DFT results

We ran r2SCAN + dilute-defect thermodynamics on interstitial Au in monoclinic AlAu (space group P2_1/m) (cell_angle_beta 92) (remark: not checked against measurements) and found that its E_f,eff (low T, stoichiometric composition) is 1.89 eV.
We ran PBEsol + dilute-defect thermodynamics on interstitial Mo in tetragonal Mo5Si3 (space group I4/mcm) (with one silicon atom dislodged from its original site) (remark: not checked against measurements) and found that its E_f,eff (low T, stoichiometric composition) is 5.68 eV.
When Si on the Ru site in cubic RuSi (space group Pm-3m) is calculated with PBEsol + dilute-defect thermodynamics (remark: not checked against measurements), the E_f,eff (low T, stoichiometric composition) is 2.94 eV.
We ran PBEsol + dilute-defect thermodynamics on Si on the Ti site in hexagonal Ti5Si3 (space group P6_3/mcm) (Ti sublattice, 4d sites) (remark: not checked against measurements) and found that its E_f,eff (low T, stoichiometric composition) is 3.31 eV.
We ran RPBE + dilute-defect thermodynamics on Si on the vanadium site in hexagonal VSi2 (space group P6_222) (remark: not checked against measurements) and found that its E_f,eff (low T, stoichiometric composition) is 3.20 eV.
We ran RPBE + dilute-defect thermodynamics on Re on the Al site in orthorhombic ReAl6 (space group Cmcm) (Al(8g) site) (remark: not checked against measurements) and found that its E_f,eff (low T, stoichiometric composition) is 2.84 eV.
When Si on Mo's site in Mo3Si (space group Pm-3n) is calculated with r2SCAN + dilute-defect thermodynamics (remark: not checked against measurements), the E_f,eff (low T, stoichiometric composition) is 1.95 eV.
When Al on the Cu site in orthorhombic AlCu3 (space group Pmmn) (4e Wyckoff site of Cu, a shorter than b) is calculated with RPBE + dilute-defect thermodynamics (remark: not checked against measurements), the E_f,eff (low T, stoichiometric composition) is 0.33 eV.
We ran r2SCAN + dilute-defect thermodynamics on interstitial Mo in cubic AlMo3 (space group Pm-3n) (remark: not checked against measurements; may not be converged with the cell's size) and found that its E_f,eff (low T, stoichiometric composition) is 7.87 eV.
We ran PBEsol + dilute-defect thermodynamics on Al on the vanadium site in tetragonal VAl3 (space group I4/mmm) (D0_22 structure) (remark: not checked against measurements) and found that its E_f,eff (low T, stoichiometric composition) is 1.84 eV.
We ran RPBE + dilute-defect thermodynamics on interstitial Y in hexagonal YAl3 (space group P6_3/mmc) (remark: not checked against measurements; a host atom left its site as it relaxed) and found that its E_f,eff (low T, stoichiometric composition) is 4.75 eV.
We ran RPBE + dilute-defect thermodynamics on interstitial Pd in PdAl (space group P213) (remark: not checked against measurements) and found that its E_f,eff (low T, stoichiometric composition) is 3.22 eV.